First-principles data

According to rev-vdW-DF2, RuO₄ on Al-terminated RuAl(100) (remark: the surface itself rearranges) has a nearest surface Al distance from adsorbate Ru of 2.31 Å, a nearest-neighbor distance from adsorbate Ru to surface Ru of 2.94 Å, a nearest surface Al distance from adsorbate O of 1.83 Å and an intramolecular Ru–O bond length of the adsorbed species of 2.11 Å.